## Sn₃AuPt₄La₂ in P4̄m2, tetragonal
DFT (r2SCAN) results
width of the hyperbolic region: 0.00 eV
⟨ε_2^inter⟩ (800–2500 nm): 32

## ZnCaSr₂Ba in P4/mmm, tetragonal
DFT (r2SCAN) results
width of the hyperbolic region: 0.00 eV
⟨ε_2^inter⟩ (800–2500 nm): 28